Simulation summary

Compound	System	Method	Remark	Result
TMS-functionalized SiO2(101) (α-cristobalite, 2.4 OTMS and 2.4 OH per nm²)	band of the antisymmetric C-H stretch of CH3 bonded to Si (4 modes per cell) at the reacting site before the step O-H* + SiMe3(NMe2) → O-SiMe3* + HNMe2, A_cell = 1.6 nm²	DFT-PBEsol	one of several forms of this termination	average length of the stretching bonds 1.103 Å
glassy In2O3	O atom (bonded to 4 In; 2.91 Å from the defect) at an O vacancy with one H 2.1 Å away (charge -1; as H on metal; the missing O was bonded to 3 In; the metals nearest to the vacant site are In at 1.6 Å, In at 1.8 Å, In at 2.1 Å, In at 3.6 Å and In at 3.8 Å)	DFT-r2SCAN	not checked against measurements; a learned potential made the glass; it may ionize in a larger cell; metals trap two of the electrons, and in HSE06 such forms are almost never as stable as charge +1; without the cell's charged background, about 0.2 eV higher per unit of positive charge; with the core hole its sign may differ	O 1s BE shift (initial state only) vs. mean O BE of the defect-free film 0.10 eV; O 1s BE shift (initial state only, same atom, defective minus pristine) 0.03 eV